CuInGeSe₄ (I4̄) / r2SCAN+rVV10 / electrons per atom (filled shells, Cu 3d): 9.8 / band centre from the valence band top (filled shells, Cu 3d): -1.59 eV / electrons per atom (filled shells, In 5s): 1.0 / band centre from the valence band top (filled shells, In 5s): -6.40 eV / electrons per atom (filled shells, In 5p): 1.6 / electrons per atom (filled shells, Ge 4s): 1.3
Ag2CoCr2S6 (C2/m) / r²SCAN / electrons per atom (filled shells, S 3p): 4.6 / band centre from the Fermi level (filled shells, S 3p): -3.37 eV
C₄H₆HgN₈ (I4₁/a) / r2SCAN+rVV10 / electrons per atom (filled shells, H 1s): 0.6 / band centre from the valence band top (filled shells, H 1s): -4.09 eV
Gd2AlSiI2 (P3m1) / r2SCAN+rVV10 / electrons per atom (filled shells, Gd 5d): 2.2 / electrons per atom (filled shells, Gd 4f): 7.1 / band centre from the Fermi level (filled shells, Gd 4f): -5.80 eV / electrons per atom (filled shells, Al 3p): 2.2 / electrons per atom (filled shells, Si 3p): 3.0 / band centre from the Fermi level (filled shells, Si 3p): -3.50 eV